First-principles data

We ran ωB97M-V//ωB97X-D3(BJ) on the gas-phase dissociation La(vinyl)3⁺ (rearranged) → La(vinyl)2 + C2H3⁺ (remark: not checked against measurements) and found that its dissociation energy (T = 0 K) is 7.21 eV. When ScBr₃ + H₂O₂ → Sc(OOH)Br₂ + HBr (gas-phase protonolysis) is calculated with collision-limit rate theory on PBE0-D3(BJ)//ωB97X-D3(BJ) (remark: the same calculation in ωB97M-V missed its lab check on rates; no saddle was found, and the real rate may be far lower), the upper bound on log10(k_∞/cm³ molecule⁻¹ s⁻¹) at 100 °C is -9.4, the upper bound on log10(k_∞/cm³ molecule⁻¹ s⁻¹) at 200 °C is -9.4, the upper bound on log10(k_∞/cm³ molecule⁻¹ s⁻¹) at 300 °C is -9.4 and the upper bound on log10(k_∞/cm³ molecule⁻¹ s⁻¹) at 400 °C is -9.4. We ran r²SCAN+rVV10//rev-vdW-DF2 on the reaction MoOCl4(g) + 3 SiH3CH3(g) → MoSi2(s) + SiCl4(g) + CO(g) + 5 H2(g) + 2 CH4(g) (remark: this method missed its lab check, putting depositions too far uphill) and found that its reaction energy without zero-point or thermal corrections is -2.18 eV, its reaction free energy at 200 °C with each gas at 1 bar is -4.98 eV, its reaction free energy at 300 °C with each gas at 1 bar is -5.49 eV and its reaction free energy at 400 °C with each gas at 1 bar is -6.01 eV. We ran r²SCAN+rVV10 on the etch step (*CH2)2(*O)SiF + H(g) → (*CH2)2SiF• + *OH (H• breaking the Si-O back bond, from the O side; CH2 in place of two of the site's O neighbours) on (101) surface of α-cristobalite SiO₂ with a single-silanol density of 4.9 nm⁻² (1.63 nm² slab model) and found that its ΔZPE‡ (relative to the adsorbed state) is 0.02 eV, its ZPE correction to the transition-state energy relative to the separated reactants is 0.05 eV, its change in zero-point energy upon adsorption, before reaction is 0.03 eV and its change in zero-point energy from the separated reactants to the product is 0.22 eV. When the Mg_In–Hᵢ center in InP (charge 0, C3v symmetry, local vibrational mode: the 5th highest of 8, mostly of atoms other than the defect's H and Mg, in a phonon gap) is calculated with r2SCAN (remark: the cell may be too small), the mode KE fraction on one P at 2.46 Å from defect Mg (max. of 3 values) is 0.27, the mode KE fraction on one P at 2.46 Å from defect Mg (2nd highest of 3 values) is 0.24, the kinetic energy fraction of the mode localised on the 3rd largest contributor of the 3 P neighbours at 2.46 Å from the defect Mg is 0.23, the normalised kinetic energy distribution (KED) weight of the In atom contributing more to the mode out of 2 nearby is 0.03 and the mode kinetic energy fraction on the smaller contributor of 2 nearby In atoms is 0.03. When polar orthorhombic (Pca21) Hf0.5Zr0.5O2 with N on 3.12% of the anion sites and F on 3.12% of the anion sites (stress-free, one quasi-random Hf16Zr16O60N2F2 cell) is calculated with LDA (remark: not checked against measurements), the unit-cell dimension a is 5.197 angstrom, the lattice parameter b is 5.004 angstrom and the lattice constant c is 5.030 angstrom. We ran CCSD(T)//ωB97X-D3(BJ) on the metathesis reaction TaH₃I₂ + AlH₃ → TaH₄I + AlH₂I in the gas phase (remark: not checked against measurements) and found that its Δ_rH(298 K) is 54.3 kJ mol⁻¹. When W at the Σ5 symmetric tilt grain boundary on the (210) plane with [001] tilt axis in fcc Ir (Ir substitutional site, 1.2 Å off the boundary plane, 1 solute/0.83 nm²) is calculated with r2SCAN (remark: this method missed its lab check), the ΔE_seg (bulk Ir substitutional reference, negative = exothermic segregation) is 0.14 eV. When the Al_Mg–Sc_Mg center in MgO (charge +1, spin 1/2, about C2v symmetry, nucleus: Sc with 6 O at 2.13 to 2.20 Å, part of the defect and with the most spin) is calculated with PBEsol on HSE06 geometries (remark: transition-metal guests' couplings missed their lab check; the orbital term is left out, and may be large), the isotropic ⁴⁵Sc hyperfine coupling constant A_iso is 32.5 MHz and the ⁴⁵Sc dipolar hyperfine coupling constant T (A_∥ = a_iso + 2T) is -21.2 MHz. We ran r²SCAN + one-dimensional multiphonon theory with HSE06 coupling on the Al_Ga–Be_Ga center in GaN (net spin moment: 1 μB for charge 0, 0 μB for charge -1) (remark: one charge would lose its carrier to a band; such values missed their lab check badly, and real capture can be far faster) and found that its electron capture cross section by direct multiphonon emission at 300 K for the defect in charge state 0 is 7.4e-24 cm². When a C atom (in C4H10AlO; bonded to 3 H and Al) of the adsorbed product of the step O-H* + AlMe2(OiPr) → O-AlMe(OiPr)* + CH4 on chlorinated α-Al₂O₃(0001) surface with 5.1 nm⁻² terminal Cl and 5.1 nm⁻² bridging OH (adsorbate coverage of 0.73 per nm²) is calculated with PBEsol ΔSCF on r²SCAN+rVV10 geometries (remark: not checked against measurements; the product may have lower forms), the C 1s BE shift from the gas-phase DMAI value for C with bonds to 3 H and Al is -0.08 eV. When Sr on Hf's site next to Y on Hf's site in HfZrO4 in Pc (polar orthorhombic phase, Hf and Zr in alternate (001) planes, charge 0, spin 1/2, about C1 symmetry, nucleus: Zr with 7 O at 2.08 to 2.30 Å, 2.11 Å from the atom with the most spin) is calculated with PBEsol on HSE06 geometries (remark: a lower, rearranged state exists), the C_Q(⁹¹Zr) is -33.2 MHz and the net spin within the atom's Voronoi cell is -0.010 electrons. When an Ru atom dissolved interstitially in amorphous ZnSnO₃ (q = +4, E_F = E_g/2 above the VBM, average of the lowest-energy sites of all cells) is calculated with r2SCAN (remark: not checked against measurements; a learned potential made the glass; charge or spin leaves the guest in some cells), the solution energy relative to bulk Ru is -0.65 eV and the solution energy relative to a free ruthenium atom is -6.92 eV. We ran r²SCAN+rVV10 on the reaction Si-O + HCl → Si-Cl + H-O of one molecule with one Si-O bond in amorphous SiOₓ with x = 1.75 (modelled as Si40O70) (at one 1.64 Å bond picked for a low product, with the attacked Si bonded to 3 O and 1 Si, and the leaving O to 2 Si at an angle of 139° to the bond) (remark: the glass is a bond-switching model) and found that its ZPE(pre-reaction complex) − ZPE(free molecule) − ZPE(empty glass) is 0.08 eV and its zero-point energy correction to the reaction energy (relative to the free gas and the empty glass) is 0.14 eV. When the band of the bend of SiH bonded to three Si (8 modes per cell) at the reacting site after the step Si-H* + Ru(EtCp)(dmpd) → Si-Ru(EtCp)* + Hdmpd (dmpd = 2,4-dimethylpentadienyl) on (2×1)-reconstructed Si(100) surface with each dimer atom capped by a single H (A_cell = 1.2 nm²) is calculated with r²SCAN+rVV10 (remark: the product may have lower forms), the harmonic band position averaged over modes with intensities as weights is 623 1/cm and the harmonic wavenumber ν̃ of the deuterated analogue (D instead of H) is 462 1/cm. We ran HSE06 on Hf₀.₅Zr₀.₅O₂ in the monoclinic P21/c phase, Ga substituting on 3.12% of cation sites and F on 1.56% of anion sites (zero pressure, one Zr₁₆Hf₁₅GaO₆₃F SQS) (remark: not checked against measurements) and found that its shortest pseudocubic lattice parameter is 5.137 angstrom, its intermediate pseudocubic lattice constant is 5.174 angstrom and its longest pseudocubic lattice constant is 5.321 angstrom. When the La_Zr–Ti_Zr center in baddeleyite (O₂Zr) (energetically preferred configuration in each charge state) is calculated with DD-r²SCAN (remark: not checked against measurements), the E(-/2-) - E_VBM is 4.45 eV, the pressure coefficient of the (-1/-2) transition level relative to the valence band maximum is 14 meV/GPa and the pressure coefficient of the energy separation from the (-1/-2) level up to the CBM is -12 meV/GPa. When the decomposition of surface-bound RuOF₄ to surface-bound RuF₄ and O on Ru(0001) with 15.7 coadsorbed Zn atoms per nm² (lateral cell area: 1.02 nm²) is calculated with harmonic transition-state theory on r²SCAN+rVV10//rev-vdW-DF2 (remark: the same calculation in rev-vdW-DF2 missed its lab check on clean surfaces' barriers; the barrier may be far too high, as the path may not begin at the reactant's lowest pose; may be too fast, as any rise to the separated fragments isn't counted), the log10 γ at 300 °C, γ = reaction probability per gas-surface collision is 0.0. When the recoil ejection of WCl2 from the surface of clean W(110) surface after addition of 7.1 Cl/nm² (WCl₂ kicked as a unit along the outward surface normal, shared ligands included, bound by 10 W-W and 4 Cl-W bonds, W 1.93 Å below the topmost atom, 0.85 nm² supercell, T = 0 K, one 11.87 eV recoil trajectory) is calculated with r²SCAN molecular dynamics, the force on WCl₂ at 207.97 fs (positive back toward the surface) is 1.14 eV/Å and the force on WCl₂ at 283.88 fs (positive back toward the surface) is 0.39 eV/Å. We ran rev-vdW-DF2//r²SCAN+rVV10 on the reaction Sc* + F* + NH3(g) → Sc(NH2)* + HF(g) at a top Sc atom (originally bonded to 5 F) on five-coordinate site of ScF₃(100) (A = 1.62 nm² per surface cell) (remark: not checked against measurements; includes a rearrangement of the surface) and found that its reaction energy of ligand uptake is 1.02 eV. We ran r2SCAN on Re diffusing by the vacancy mechanism in CW₂ in P3̄1m, no. 162 (substituting for W, as a complex with a vacant W site) (remark: not checked against measurements) and found that its solute–vacancy binding energy (positive = attractive) is 0.27 eV. When an unsupported 6-cation-layer (111) slab cleaved from ferroelectric o-ZrO₂ (Pca21) (polar c axis, 1 OH⁻ and 1 H⁺ on the positive and negative faces respectively, doping 2 La_Zr and 1 O vacancy per 46 Å², dopants at the positive-face surface cation layer) is calculated with r²SCAN+rVV10 (remark: not checked against measurements), the solution energy E_sol of La from hexagonal La₂O₃, with release of monoclinic ZrO₂ is -1.016 eV per La. We ran HSE06 on the arsenic vacancy (V_As) close to the interface of indium-terminated InAs(001) with HfO₂ (interface 1 (HfO₂ on the upper cation-terminated (001) face of InAs), 5.0 Å into InAs, bonded to 4 In) (remark: one site in one model) and found that its total spin magnetic moment (q = -2) is 1 Bohr magnetons, its d(In–In), shortest across the vacancy in the -2 charge state is 3.04 angstrom and its largest atomic Hirshfeld spin population, on In, charge state -2 is 0.15 Bohr magnetons. When P_Al in AlGaSb₂ in P4̄m2, no. 115 (atomically ordered alloy) is calculated with G₀W₀@r²SCAN + r²SCAN+rVV10 relaxation energies (remark: spin-orbit coupling matters here, and is left out; not converged with the cell's size; not checked against measurements), the E(2+/+) - E_VBM is 0.36 eV and the E(+/0) - E_VBM is 0.74 eV. When Ca_Si in α-N₄Si₃ in P31c, no. 159 (6c site, 4-fold coordinated by nitrogen, average site–N distance 1.74 Å) is calculated with HSE06 (remark: this charge state isn't settled), the nearest-neighbour Ca–N distance, charge state 0 is 2.30 angstrom and the Ca displacement from the ideal lattice site, charge state 0 is 2.14 angstrom. We ran r²SCAN+rVV10 on the band of the torsion of CH3 bonded to C (mixed with the skeletal bend at N bonded to two C and Si; one mode per cell) at the reacting site before the step O-SiH2(NEt2)* + H2O → O-SiH2(OH)* + HNEt2 (earlier: SiH2(NEt2)2 binds at O-H and loses NEt2 as HNEt2) on a-InGaZnO₄ surface at a coverage of 6.9 OH/nm² (A_cell = 1.2 nm²) (remark: one small patch, and a learned potential made the glass) and found that its relative contribution of the named vibration to the band is 37 %. We ran r²SCAN + T-matrix and Boltzmann transport on Na on Al's site in AlSb in F-43m (charge -2, no free-carrier scattering, 1e20 defects/cm³) (remark: this method missed its lab check on dopants that give free carriers; the defect's scattering is probably a little low) and found that its average rate of phonon scattering by defects at 0.5 THz from bond-stiffness changes alone is 0.32 ns⁻¹, its average rate of phonon scattering by defects at 1 THz from bond-stiffness changes alone is 46 ns⁻¹, its average rate of phonon scattering by defects at 1.5 THz from bond-stiffness changes alone is 79 ns⁻¹, its average rate of phonon scattering by defects at 2 THz from bond-stiffness changes alone is 90 ns⁻¹ and its average rate of phonon scattering by defects at 3 THz from bond-stiffness changes alone is 68 ns⁻¹. When a Cl atom (bonded to Hf of the surface; accepting an H bond from O) of reacted GeCl4 (split into Cl3Ge (on Hf and O) and Cl (on Hf)) on monoclinic HfO₂(1̄11) hydroxylated to 2.3 bridged and 2.3 terminal OH groups/nm² (adsorbate coverage of 0.76 per nm²) is calculated with r²SCAN on r²SCAN+rVV10 geometries (remark: other products may be lower), the ground-state Bader charge of Cl is -0.70 e, the Bader charge of Cl with the core hole (hole charge included) is 0.05 e and the Bader electrons gained by the adsorbate upon core-hole creation (overestimates the charge transfer) is 0.22. When a free-standing wire, 2.11 nm across and running along [100], of AlCo in Pm3̄m, no. 221 (88-atom Al₄₄Co₄₄ repeat unit, axial transport at 300 K) is calculated with PBEsol (remark: not checked against measurements; another spin state competes), the G_ball is 24.5 G₀, the Sharvin conductance per unit area is 0.540 ×10¹⁵ S/m², the per-area ballistic conductance ratio (G/A)/(G/A)_bulk is 1.11, the conductivity ratio σ/σ_bulk assuming equal, constant relaxation times is 0.704 and the percentage of ballistic conductance carried by majority-spin electrons is 54 %. We ran rev-vdW-DF2 on a single Pt adatom on θ-TaN(0001) where NH fills every position of the next N (remark: an idealized termination) and found that its shortest distance to an N atom at the transition state of the lowest-barrier hop is 2.08 angstrom, its height above the topmost atom of the clean surface at the saddle point of the lowest-barrier hop is 0.58 angstrom, its Bader charge in the transition state (TS) of the easiest hop is -0.03 e and its size of the adatom's Hirshfeld spin moment at the activated state of the easiest hop is 0.00 Bohr magnetons. When a Ga atom (with a share of the trapped electrons; neighbours O at 1.87, 1.90 and 1.93 Å; nearest metal Zn at 2.69 Å; 1.65 Å from the defect) at an O vacancy (charge 0; the missing O was bonded to 1 In, 1 Ga and 1 Zn; nearest metals Ga at 1.7 Å, Zn at 1.7 Å, In at 2.2 Å, In at 3.0 Å and Zn at 3.3 Å) in a-In–Ga–Zn–O with cation ratio In:Ga:Zn = 2:1:3 is calculated with r2SCAN (remark: such values missed their lab check; a learned potential made the glass), the C_Q (e²qQ/h) of ⁷¹Ga is -16.1 MHz and the asymmetry η_Q of the quadrupole coupling tensor is 0.86. We ran rev-vdW-DF2 on an ordered monolayer of the alkyne C20H38 (R-C≡CH → RCC* + ½ H2, R = octadecyl) on bare (100)-oriented TiN surface (coverage 4.48 molecules nm⁻², 2 per surface cell) and found that its number of gauche defects in the tails is 0 per cell, its average number of bonds anchoring the adsorbate to the surface is 1 per molecule and its average adsorbate–substrate bond length d(C–Ti) is 2.07 angstrom.